4H-silicon carbide [P6₃mc], V_Si center, h configuration on the Si sublattice, M(q = 0) = 2 μ_B, M(q = -1) = 3 μ_B, with the q = 0 state metastable | HISS (remark: may be a broken-symmetry spin state; such values missed their lab check) | vertical transition energy for radiative electron capture, initial charge state 0 1.70 eV | E_abs for electron photoemission to the conduction band from q = -1 (vertical) 2.21 eV | vertical luminescence energy for valence-band hole capture, initial defect charge -1 1.47 eV | vertical valence-band-to-defect transition energy, initial charge 0 1.98 eV
alpha-quartz silica, V_O-S_O complex, net spin moment: 1 μB for charge +1, 0 μB for charge 0, metastable defect configuration for charge +1 | DFT-HSE06 (remark: one charge is never the lowest (negative U); such energies were too low in their lab check) | vertical transition energy for radiative electron capture, initial charge state +1 5.08 eV | E_abs for electron photoemission to the conduction band from q = 0 (vertical) 7.18 eV | vertical luminescence energy for valence-band hole capture, initial defect charge 0 0.64 eV | vertical valence-band-to-defect transition energy, initial charge +1 2.74 eV